Calculated properties

According to r2SCAN+rVV10, KGaBr4 (Ama2, no. 40) has a calculated least direct gap of 4.31 eV.
At the PBEsol, Reuss's bound at 300 K level, GdMn2B6 (Immm) shows a Reuss bulk modulus at 300 K by PBEsol of 227.6 GPa.
According to r2SCAN, Rb2Y2W3O13 (C2/c, no. 15) has a volume of 20.4 Å³ per atom.
At the r2SCAN level, Zr2RuRhSb2 (P-4m2, no. 115) shows a density of 8.33 g/cm³, an energy above competing phases of 31 meV/atom, a cohesive energy of 5.60 eV/atom and a states at Fermi level of 0.90 per eV per atom.
At the r2SCAN level, Cu3Ga3Se4Br4 (P-4) shows a volume of 25.2 Å³ per atom.
At the PBEsol, for the best-conducting or the mean polarisation level, Ba4NiAu (Pmc21, no. 26) (wavelength: 633, thickness: 10) (remark: above a zero of ε1 at 4.49 eV that is too damped to count) shows an energy of the lowest plasmon for the best-conducting or the mean polarisation of 7.35 eV.
At the r2SCAN level, CsZn4As3 (P4/mmm, no. 123) (temperature: 300) shows a lattice thermal conductivity in its best direction at 300 K by the Boltzmann equation in r2SCAN of 1.98 W/(m K), a mean lattice thermal conductivity with one isotope of each element at 300 K by the Boltzmann equation in r2SCAN of 1.52 W/(m K), a mean width of the phonons, as a share of their frequency, in r2SCAN at 300 K of 6.7 %, a share of the lattice thermal conductivity that is tunnelling between modes in r2SCAN at 300 K of 11 %, a share of the heat-carrying phonons' scattering that is by four-phonon collisions at 300 K by the Boltzmann equation in r2SCAN of 17 % and a free path beyond which half of the heat is carried at 300 K by the Boltzmann equation in r2SCAN of 7.6 nm.
According to r2SCAN+rVV10, La2PtI2 (P-3m1, no. 164) has a volume of 35.3 Å³ per atom.
According to HSE06, Cs2RbTlF6 (Fm-3m) has a calculated band gap of 5.75 eV.
At the r2SCAN level, BaAg2Ge2 (I4/mmm, no. 139) shows a highest vibration at Γ, without the longitudinal shift of 198 cm⁻¹, a lowest optical vibration of 49 cm⁻¹ and a frequency of Ba in step with its own copies of 92 cm⁻¹.
At the r2SCAN level, Li2Cd3PbBi4 (P4/mmm, no. 123) shows a formation energy of -0.04 eV per atom.
At the r2SCAN+rVV10 level, K2HgF4 (I4/mmm) shows a net magnetic moment of 0.00 μB per atom.